DFT results

According to hybrid DFT (HSE06), a vanadium atom occupying a hafnium lattice site in hafnon (hafnium silicate) (charge 0, spin 1/2, about D2d symmetry, nucleus: O with 1 Si at 1.62 Å and 2 Hf at 2.12 to 2.26 Å, 4.04 Å from the atom with the most spin, mean of 8 alike) has an isotropic ¹⁷O hyperfine coupling a of -0.24 MHz, an axial ¹⁷O hyperfine coupling b (A∥ = a + 2b) of -0.24 MHz and a net spin on the atom (in its Voronoi cell) of 0.001 electrons.

At the DFT (r2SCAN) level, an P atom inserted into amorphous Ta₄N₅ (geometry-optimized from the largest cavities, site average) (remark: this method missed its lab check; a learned potential made the glass; some hops don't start from their lowest state; some hops end in hardly any well; an estimate, as the glass settled further at some sites; single hops understate the barrier to diffusion) shows a solution energy at the easiest hop's saddle (against bulk P) of 1.98 eV.